Computed values

1. clean (111) surface of copper, reaction [C6H6N]* + HfCp(OMe)3 → OMe* + [C6H6N]Hf(C5H5)(OMe)2 (HfCp(OMe)3 = (cyclopentadienyl)trimethoxohafnium) at a full inhibitor layer of aniline (bound by aniline → C6H6N* + ½ H2; 5.4 per nm²), cell footprint 1.48 nm², gas pressure set to 10 Pa: transition-state theory on r2SCAN+rVV10 (remark: not checked against measurements; a surface atom is drawn up, over an unknown barrier; no saddle was found; the products lie above the transition state; with estimated vibrations) log10 of the reactive uptake coefficient at 250 °C -23.9
2. clean (100)-oriented TiN surface, bis(ethylcyclopentadienyl)ruthenium adsorbed on a full inhibitor layer of 1,2-ethanedithiol (bound by ethanedithiol → C2H5S2* + ½ H2; 3.4 per nm²), less one molecule per cell,, 1.78 nm² supercell: transition-state theory on r2SCAN+rVV10 (remark: not checked against measurements; the reference layer relaxed to a lower form; with estimated vibrations) Arrhenius activation energy of molecular desorption at 250 °C 1.13 eV, log10 of the pre-exponential factor for molecular desorption in s⁻¹ at 250 °C 18.2, log10[k_des,mol (s⁻¹)] at 150 °C 4.7, log10[k_des,mol (s⁻¹)] at 250 °C 7.3, log10[k_des,mol (s⁻¹)] at 350 °C 9.1
3. clean (0001) surface of ruthenium, reaction [C5H14NSi]* + Hf(MeCp)2Me2 → Me* + [C5H14NSi]Hf(MeCp)2Me* (Hf(MeCp)2Me2 = dimethylbis(methylcyclopentadienyl)hafnium) at a full inhibitor layer of (dimethylamino)trimethylsilane (bound by SiMe3(NMe2) → SiC5H14N* + ½ H2; 1.9 per nm²), 1.57 nm² supercell: r2SCAN+rVV10 (remark: not checked against measurements; from a constrained structure, not a true saddle; the top may be a constrained point on the way into the layer) transition-state energy relative to the separated reactants 0.38 eV
4. amorphous Al2O3 film surface with an areal OH density of 7.2/nm², reaction O-H* + MoO2Cl2 → O-MoO2Cl* + HCl at a full inhibitor layer of butylsilane (bound by SiH3(nBu) + H* → SiC4H11* + H2; 2.7 per nm²), less one molecule per cell,, 1.11 nm² supercell: rev-vdW-DF2//r2SCAN+rVV10 (remark: not checked against measurements; a higher saddle may lie on the way; an unconfirmed saddle; one patch of a glass that a learned potential made; the slab has a lower form) transition-state energy relative to the separated reactants -0.17 eV, activation energy from the adsorbed state 0.40 eV
5. amorphous HfO2 film surface with an areal OH density of 6.7/nm², H2O adsorbed on a full inhibitor layer of isopropanol (bound by iPrOH + OH* → C3H7O* + H2O; 5.0 per nm²), 1.19 nm² supercell: ωB97M-V//r2SCAN+rVV10 (remark: r2SCAN+rVV10 missed its lab check on layers' densities and losses; one patch of a glass that a learned potential made) molecular adsorption energy (negative if bound) -0.81 eV
6. clean (110) surface of molybdenum, MoO2Cl2 adsorbed on a full inhibitor layer of hexanethiol (bound by HexSH → C6H13S* + ½ H2; 5.9 per nm²), cell footprint 1.54 nm², gas pressure set to 10 Pa: transition-state theory on rev-vdW-DF2//r2SCAN+rVV10 (remark: not checked against measurements; it binds more strongly between the inhibitors; with estimated vibrations) log10 of the equilibrium site occupancy (fraction of sites) by the intact molecule at 400 °C, neglecting reactions -9.1
7. amorphous SiO2 film surface with an areal OH density of 4.1/nm², triisobutylaluminium adsorbed on a full inhibitor layer of (dimethylamino)trimethylsilane (bound by SiMe3(NMe2) + H* → SiC3H9* + C2H7N; 2.8 per nm²), less one molecule per cell,, 1.45 nm² supercell: HSE06-D3(BJ)//r2SCAN+rVV10 (remark: not checked against measurements; one patch of a glass that a learned potential made; the slab has a lower form) molecular adsorption energy (negative if bound) -1.11 eV
8. clean (110) surface of tungsten, reaction MoCl5 → MoCl5* (between the inhibitors) at a full inhibitor layer of pinacolborane (bound by HBpin → BC6H12O2* + ½ H2; 2.7 per nm²), cell footprint 1.48 nm², gas pressure set to 10 Pa: transition-state theory on optB88-vdW//r2SCAN+rVV10 (remark: not checked against measurements; each molecule is taken to wait as the bound ion; from a constrained structure, not a true saddle; the adsorbed precursor is ionized, so this holds only at about one per cell; the inhibitors move aside, over an unknown barrier; the top may be a constrained point on the way into the layer; with estimated vibrations) log10 of the site-normalized net reaction rate in s⁻¹ at 250 °C, with competing channels neglected -0.9, log10 of the site-normalized net reaction rate in s⁻¹ at 400 °C, with competing channels neglected 2.0, log10 of the site-normalized net reaction rate in s⁻¹ at 550 °C, with competing channels neglected 2.8
9. amorphous Si3N4 with 4.3 NH2 and 4.3 NH per nm², reaction N-H* + Mn(EtCp)2 → N-Mn(EtCp)* + EtCpH (Mn(EtCp)2 = bis(ethylcyclopentadienyl)manganese), 1.16 nm² cell, gas at 10 Pa: transition-state theory on HSE06-D3(BJ)//r2SCAN+rVV10 (remark: not checked against measurements; includes a change of spin, on which the methods differ by about 1 eV; its edge-sharing tetrahedra may be unusually reactive; one patch of a glass that a learned potential made; the slab has a lower form) Arrhenius activation energy for desorption of the gaseous product at 250 °C 0.80 eV
10. Cu2O(100) with 5.6 bridging OH per nm² (a model of copper's native oxide), carrying the product of Mo(cht)(CO)3 → Mo(cht)(CO)2* + CO, reaction Mo(cht)(CO)2* + H2 → MoH(CO)2(cht·H)*, cell footprint 1.43 nm², gas pressure set to 10 Pa: transition-state theory on rev-vdW-DF2//r2SCAN+rVV10 (remark: not checked against measurements; the reference surface relaxed to a lower form; with estimated vibrations) log10 of the rate constant from the adsorbed state in s⁻¹ at 250 °C 0.3
11. Si(100)-(2×1), with one H on each dimer atom, reaction Si-H* + MoO2(acac)2 → Si-(MoO2(acac)2·H)* (MoO2(acac)2 = bis(acetylacetonato)dioxomolybdenum), 2.36 nm² cell: optB88-vdW//r2SCAN+rVV10 (remark: not checked against measurements; the path was followed in a higher electronic state) reaction energy from the separated reactants to the adsorbed products -1.40 eV
12. amorphous WO3 with 4.1 OH per nm² (a model of tungsten's native oxide), carrying the product of O-H* + MoCp2H2 → O-MoH2(C5H5)* + CpH, reaction MoH2(C5H5)* + H2 → MoH3(C5H5)* + H* (with that H on an atom that held the fragment), cell footprint 1.46 nm², gas pressure set to 10 Pa: transition-state theory on optB88-vdW//r2SCAN+rVV10 (remark: not checked against measurements; a higher saddle may lie on the way; an unconfirmed saddle; its electronic state is in doubt; one patch of a glass that a learned potential made; the product can fall back, so it assumes a further step that takes 1 s) log10 of the site-normalized net reaction rate in s⁻¹ at 150 °C, with competing channels neglected -10.7, log10 of the site-normalized net reaction rate in s⁻¹ at 250 °C, with competing channels neglected -10.6, log10 of the site-normalized net reaction rate in s⁻¹ at 350 °C, with competing channels neglected -10.6, log10 of the site-normalized net reaction rate in s⁻¹ at 450 °C, with competing channels neglected -10.6
13. amorphous InGaZnO4 film surface with an areal OH density of 6.9/nm², reaction Ru(PhEt)(Et-chd) → Ru(PhEt)* + Et-chd (Ru(PhEt)(Et-chd) = (1-ethyl-1,4-cyclohexadiene)(ethylbenzene)ruthenium), cell footprint 1.16 nm², gas pressure set to 10 Pa: transition-state theory on HSE06-D3(BJ)//r2SCAN+rVV10 (remark: not checked against measurements; one patch of a glass that a learned potential made; the slab has a lower form; with estimated vibrations) Arrhenius activation energy for desorption of the gaseous product at 250 °C 0.84 eV, log10 k_des (k_des in s⁻¹) for the gaseous product at 250 °C 6.3
14. hydroxylated hexagonal La2O3(0001), with 10.0 OH per nm², bis(ethylcyclopentadienyl)ruthenium adsorbed on a full inhibitor layer of butanethiol (bound by BuSH + OH* → C4H9S* + H2O; 5.8 per nm²), less one molecule per cell,, 1.20 nm² cell: r2SCAN+rVV10 (remark: not checked against measurements; the slab has a lower form; the surface has many forms, and lower ones may exist) molecular adsorption energy (negative if bound) -0.80 eV
15. hydroxylated (0001) surface of wurtzite ZnO with 5.6 bridging OH groups per nm², tricarbonyl(2,3-dimethylbutadiene)ruthenium adsorbed, 1.08 nm² supercell: transition-state theory on optB88-vdW//r2SCAN+rVV10 (remark: not checked against measurements; a lower, reacted state exists; the polar slab has an unscreened field) Arrhenius activation energy of molecular desorption at 250 °C 0.76 eV, log10[k_des,mol (s⁻¹)] at 150 °C 8.9, log10[k_des,mol (s⁻¹)] at 250 °C 10.6, log10[k_des,mol (s⁻¹)] at 350 °C 11.8, log10[k_des,mol (s⁻¹)] at 450 °C 12.6
16. hydroxylated monoclinic ZrO2(-111), with 4.5 bridging OH per nm², reaction Ru(acac)2(CO)2 → Ru(acac)2(CO)* + CO (Ru(acac)2(CO)2 = bis(acetylacetonato)dicarbonylruthenium), 1.33 nm² cell: ωB97M-V//r2SCAN+rVV10 (remark: not checked against measurements) reaction energy from the separated reactants to the adsorbed products -1.20 eV, reaction energy from the separated reactants to the separated products -0.63 eV, net reaction energy with reactants and products at infinite separation and the surface annealed -1.06 eV, byproduct desorption energy, E_des 0.57 eV
17. OH-covered wurtzite CoO(0001) (5.7 bridging OH/nm²) as a model for the native oxide on Co, MoO2Cl2 adsorbed on a full inhibitor layer of butanethiol (bound by BuSH + OH* → C4H9S* + H2O; 5.7 per nm²), 1.40 nm² supercell: HSE06-D3(BJ)//r2SCAN+rVV10 (remark: not checked against measurements) molecular adsorption energy (negative if bound) -0.26 eV